Within r²SCAN on HSE06 geometries, the C_O–F_O complex in HfO₂ (space group Pca2₁) (charge 0, spin 1/2, on the O site with 3 Hf at a mean 2.10 Å and the O site with 4 Hf at a mean 2.18 Å, about C1 symmetry, nucleus: O with 4 Hf at 2.14 to 2.25 Å, 2.53 Å from the atom with the most spin) (remark: this charge is never the stable one; the electron may be partly the host's own) is found to have a net spin on the atom (in its Voronoi cell) of 0.065 electrons.